First-principles data

formula	symmetry	system	functional	remark	lowest zone-center optical phonon frequency (negative if imaginary) [cm⁻¹]
Cu2I4Mg	#65	-	PET-OMAD-S+D3(BJ) (machine-learned potential)	-	12.31
AgCu2Rh	#25	-	SevenNet-0 (machine-learned potential)	-	57.76
Co2Cu2In3Sb3	#156	-	PET-OMat-S (machine-learned potential)	-	45.50
Au2MgY	#123	-	PET-OMAD-S (machine-learned potential)	-	62.24
Al8Cu2Ni3Rh3	#123	-	HSE06	-	95.91
CoMn2NiPt2	#99	-	MACE-MPA-0 (machine-learned potential)	not the ground state	65.24
Ta6VRu	I4/mmm	-	PET-MAD-S 1.6 (machine-learned potential)	-	104.0
FeHf2Ti3	#166	-	MACE-MPA-0 (machine-learned potential)	-	57.14
MnFeCo6	Cmmm	-	PBEsol	doubtful	146.9
half-Heusler CuMgSb	-	-	r2SCAN	-	165.9
B1 chromium monocarbide	-	-3% biaxial strain in the (001) plane	MACE-MPA-0 (machine-learned potential)	-	-157.7
CuNi2Zr2	#15	-	PET-OMat-S (machine-learned potential)	-	85.27